Cr6O11 in P-1 / r²SCAN+U / E_f -2.15 eV/atom